Computed values

With PET-OMAD-S (machine-learned potential), we obtain for Al6N5As in R3 a C44 of 77.72 GPa, a VRH Poisson's ratio of 0.266, a H_V (empirical estimate) of 13.26 GPa, an isotropic aggregate V_P of 8.845 km s⁻¹, an aggregate shear-wave velocity V_S of 4.993 km s⁻¹ and an elastic Debye temperature θ_D of 721.1 K. Calculations on mu-Ta7Ni6 with MACE-MPA-0 (machine-learned potential) yield a C44 of 67.83 GPa, a VRH Poisson's ratio of 0.335, an isotropic aggregate V_P of 4.784 km s⁻¹, an aggregate shear-wave velocity V_S of 2.385 km s⁻¹ and an elastic Debye temperature θ_D of 325.8 K. Calculations on Fe8Li3ZnGe4 in I4/mmm with DFT (PBEsol) yield a C44 of 72.72 GPa and a highest spin moment of any atom of 1.840 μ_B. Calculations on GdKSe2 in R-3m with MACE-MPA-0 (machine-learned potential) yield a C44 of 18.10 GPa, a VRH Poisson's ratio of 0.231, an isotropic aggregate V_P of 3.546 km s⁻¹, an aggregate shear-wave velocity V_S of 2.096 km s⁻¹ and an elastic Debye temperature θ_D of 221.6 K. With PET-OMat-S (machine-learned potential), we obtain for Cu6Si in P4/mmm a C44 of 64.85 GPa, a VRH Poisson's ratio of 0.394, an isotropic aggregate V_P of 4.720 km s⁻¹, an aggregate shear-wave velocity V_S of 1.973 km s⁻¹ and an elastic Debye temperature θ_D of 283.9 K. With PET-OMat-S (machine-learned potential), we obtain for V5OsSi2 in P-4m2 a C44 of 109.9 GPa, a VRH Poisson's ratio of 0.261, an isotropic aggregate V_P of 6.842 km s⁻¹, an aggregate shear-wave velocity V_S of 3.889 km s⁻¹ and an elastic Debye temperature θ_D of 547.0 K. Calculations on Sr4TeSe3 in P4/mmm with SevenNet-0 (machine-learned potential) yield a C44 of 16.85 GPa, a VRH Poisson's ratio of 0.272, an isotropic aggregate V_P of 3.762 km s⁻¹, an aggregate shear-wave velocity V_S of 2.105 km s⁻¹ and an elastic Debye temperature θ_D of 217.2 K. Calculations on Co4CuAl3 in R-3m with SevenNet-l3i5 (machine-learned potential) yield a C44 of 71.58 GPa, a VRH Poisson's ratio of 0.315, an isotropic aggregate V_P of 6.687 km s⁻¹, an aggregate shear-wave velocity V_S of 3.473 km s⁻¹ and an elastic Debye temperature θ_D of 513.8 K. With PET-OMat-S (machine-learned potential), we obtain for HgMnTe2 in P3m1 (remark: not the ground state) a C44 of 9.88 GPa, a VRH Poisson's ratio of 0.349, an isotropic aggregate V_P of 2.852 km s⁻¹, an aggregate shear-wave velocity V_S of 1.375 km s⁻¹ and an elastic Debye temperature θ_D of 141.7 K. Calculations on BaAu2 in P6/mmm (on the lattice of BaGe2) with MACE-MPA-0 (machine-learned potential) yield a C44 of 13.15 GPa and a VRH Poisson's ratio of 0.423. With PET-OMAD-S (machine-learned potential), we obtain for Zr4VN5 in R-3m a C44 of 180.6 GPa, a VRH Poisson's ratio of 0.278, an isotropic aggregate V_P of 7.631 km s⁻¹, an aggregate shear-wave velocity V_S of 4.233 km s⁻¹ and an elastic Debye temperature θ_D of 629.4 K. With rVV10, we obtain for Rn in Fm-3m a C44 of 4.83 GPa and a VRH Poisson's ratio of 0.291. Calculations on Sn3Si13 in R3m with PET-OMat-S (machine-learned potential) yield a C44 of 40.52 GPa, a VRH Poisson's ratio of 0.237, a H_V (empirical estimate) of 6.928 GPa, an isotropic aggregate V_P of 6.396 km s⁻¹, an aggregate shear-wave velocity V_S of 3.754 km s⁻¹ and an elastic Debye temperature θ_D of 435.7 K. Calculations on W2CoAg4Cu in P4/mmm with SevenNet-0 (machine-learned potential) yield a C44 of 46.43 GPa and a VRH Poisson's ratio of 0.346. With EAM (force field), we obtain for Fe7Co5PdNi in P4mm (remark: doubtful: it relaxed to a cell whose proportions differ from the given one's by over 8%) a C44 of 117.8 GPa, a VRH Poisson's ratio of 0.346, an isotropic aggregate V_P of 5.414 km s⁻¹, an aggregate shear-wave velocity V_S of 2.626 km s⁻¹ and an elastic Debye temperature θ_D of 387.7 K. With MACE-MPA-0 (machine-learned potential), we obtain for RuCo5 in P-62m a C44 of 84.69 GPa, a VRH Poisson's ratio of 0.291, an isotropic aggregate V_P of 5.937 km s⁻¹, an aggregate shear-wave velocity V_S of 3.221 km s⁻¹ and an elastic Debye temperature θ_D of 475.5 K.